Simulation summary

At the r2SCAN+D3(BJ) level, CdZnSe2 (space group P3m1) (remark: doubtful: it includes the strain energy of another functional's geometry) shows a total-energy difference E − E_Pmc21 of 19.04 meV per atom.